DFT results

r2SCAN meta-GGA predicts that monoclinic Ca2HgC3N6 (No. 12) has a mean distance from the Ca site to its 6 nearest neighbours of 2.449 Å.